With LDA, we obtain for In₄Ga₂ScAlO₁₂ in P1 (remark: doubtful: it includes the strain energy of another functional's geometry) an energy relative to the composition-weighted average of In₂GaAlO₆ and In₂GaScO₆ in their P1 forms of -2.638 meV per atom.